Computed values

compound  space group  system  theory  remark  result
LaY2Ni2Au2  P-1  -  DFT-PBEsol  -  N(E) within ~0.4 eV of EF 0.703 states/eV per atom; mixing energy relative to La3Ni2Au2 and Y3Ni2Au2 in the C2/m structure 13.37 meV/atom
La2Ni4P3  I-4m2  point defect Va_{La}^×, supercell of 36 atoms  DFT-r2SCAN  -  N(E) within ~0.4 eV of EF 0.518 states/eV per atom
InAl5N5P  Cm  point defect Va_{N}^× (site 3 of 5), supercell of 36 atoms  DFT-PBEsol  -  N(E) within ~0.4 eV of EF 0.118 states/eV per atom
HfZrTa2Se8  Cm  point defect I_{Se} (site 6 of 8), site fraction 1/16  DFT-HSE06  -  N(E) within ~0.4 eV of EF 0.280 states/eV per atom
Ti5RhPd4  P4/mmm  -  DFT-PBEsol  -  N(E) within ~0.4 eV of EF 1.150 states/eV per atom
W6Si3C2N  P2  -  rev-vdW-DF2  -  N(E) within ~0.4 eV of EF 0.478 states/eV per atom
Ti4V2C3N3  P4mm  point defect Va_{Ti}^× (site 2 of 4), supercell of 48 atoms  DFT-r2SCAN  -  N(E) within ~0.4 eV of EF 0.395 states/eV per atom
Mo2Ru3Ni  P-6m2  point defect W_{Mo}, 25% W doping  DFT-PBEsol  -  N(E) within ~0.4 eV of EF 1.175 states/eV per atom
RuCoPbO6  P312  point defect He_{i}^×, supercell of 27 atoms  DFT-PBEsol  -  N(E) within ~0.4 eV of EF 0.519 states/eV per atom; degree of spin polarisation around EF 11.90 %; total spin magnetic moment of the cell 2.934 Bohr magnetons; maximum site-projected spin moment 0.512 Bohr magnetons
NbW3Se7Te  P3m1  point defect Va_{Se}^× (site 3 of 7), supercell of 48 atoms  DFT-HSE06  -  N(E) within ~0.4 eV of EF 0.247 states/eV per atom
Y4P3Se  I4/mmm  neutral P interstitial, 32-atom cell  BLYP  -  N(E) within ~0.4 eV of EF 0.261 states/eV per atom
Ca2BiS  R-3m  point defect O_{S}, site fraction 1/7  DFT-PBEsol  -  N(E) within ~0.4 eV of EF 0.198 states/eV per atom
Ta6VRu  I4/mmm  W substituting for V, 1 in 4  DFT-HSE06  -  N(E) within ~0.4 eV of EF 0.715 states/eV per atom
WTi2O6  C222  point defect Sc_{W}, site fraction 1/4  DFT-PBEsol  -  N(E) within ~0.4 eV of EF 0.360 states/eV per atom; degree of spin polarisation around EF 16.98 %; total spin magnetic moment of the cell 4.128 Bohr magnetons; maximum site-projected spin moment 0.359 Bohr magnetons
Ba2TaO4  I4/mmm  point defect Va_{Ba}^×, supercell of 35 atoms  DFT-PBEsol  -  N(E) within ~0.4 eV of EF 0.263 states/eV per atom
Hf2S  P63/mmc  -  DFT (LDA)  -  N(E) within ~0.4 eV of EF 0.504 states/eV per atom
Ba2WInO6  Fm-3m  point defect Va_{O}^×, supercell of 30 atoms  r2SCAN+D3(BJ)-ATM  -  N(E) within ~0.4 eV of EF 0.468 states/eV per atom
NiCu2Al3  P4/mmm  point defect Co_{Cu}, site fraction 1/8  DFT-PBEsol  -  N(E) within ~0.4 eV of EF 0.270 states/eV per atom
In3BiTe4  Pmmn  point defect Mg_{In} (site 2 of 2), site fraction 1/12  DFT-HSE06  -  N(E) within ~0.4 eV of EF 0.369 states/eV per atom
La3Pd2Ag  R-3c  point defect La_{Ag}^×, supercell of 24 atoms  r2SCAN+D3(BJ)-ATM  -  N(E) within ~0.4 eV of EF 0.903 states/eV per atom
Hf4AlC2Te  P-6m2  point defect Al_{Hf}^× (site 1 of 2), supercell of 32 atoms  revTPSS  -  N(E) within ~0.4 eV of EF 0.295 states/eV per atom
TiNi2Si3  I4/mmm  point defect Pd_{Ni} (5-fold site), site fraction 1/16  r2SCAN+rVV10  -  N(E) within ~0.4 eV of EF 0.432 states/eV per atom
La2Y2Sb3Bi  I4/mmm  -  DFT-r2SCAN  doubtful: the average over energy may be far from the value at the Fermi level itself, and can even change the other way  N(E) within ~0.4 eV of EF 0.123 states/eV per atom
Ag25Ge2  I4/mmm  intermediate defect pair  DFT-PBEsol  doubtful  N(E) within ~0.4 eV of EF 0.262 states/eV per atom; binding energy Eb of the defect pair (negative for attraction) 0.031 eV
Ti3Ni  Imm2  point defect Pt_{Ni}, site fraction 1/9  OFR2  -  N(E) within ~0.4 eV of EF 1.163 states/eV per atom
Ca2La2Ru  P4/mmm  -  DFT-HSE06  -  N(E) within ~0.4 eV of EF 0.748 states/eV per atom
Ba4AgP  P2/m  -  DFT-r2SCAN  -  N(E) within ~0.4 eV of EF 0.936 states/eV per atom
Ca3Mg7In4  P-1  point defect Ba_{Ca} (18-fold site), site fraction 1/6  DFT-PBEsol  -  N(E) within ~0.4 eV of EF 0.502 states/eV per atom
NbWS3Se  -  point defect S_{Se}^× in a sheet, supercell of 36 atoms  DFT-r2SCAN  -  N(E) within ~0.4 eV of EF 0.399 states/eV per atom
AuTlSb  Pna21  point defect Tl_{Sb}^× (site 2 of 2), supercell of 24 atoms  DFT-PBEsol  -  N(E) within ~0.4 eV of EF 0.359 states/eV per atom
Ca2AgAl7  P-4m2  Cd substituting for Ag, 1 in 4  DFT (LDA)  -  N(E) within ~0.4 eV of EF 0.266 states/eV per atom
Ca5Al4  C2/m  point defect Cd_{Al} (next to 1 Al), site fraction 1/16  DFT (LDA)  -  N(E) within ~0.4 eV of EF 0.766 states/eV per atom